Calculated properties

When a Si atom (in Cl5Si2; bonded to 3 Cl and Si) of the adsorbed product of the step O-H* + Si2Cl6 → O-Si(SiCl3)Cl2* + HCl (SiCl3 = trichlorosilyl) on Si0.5Ge0.5(100), with OH on each dimer's Si and H on its Ge, on alternate sides of the row (coverage 0.82 per nm²) is calculated with r2SCAN+rVV10 (remark: one random arrangement of the alloy; the product may have lower forms), the length of the shortest silicon–chlorine bond is 2.03 Å, the largest bond length d(Si–Cl) is 2.05 Å, the length of the Si–Si bond is 2.32 Å and the height above the topmost non-hydrogen atom of the adsorbate-free surface is 2.7 Å.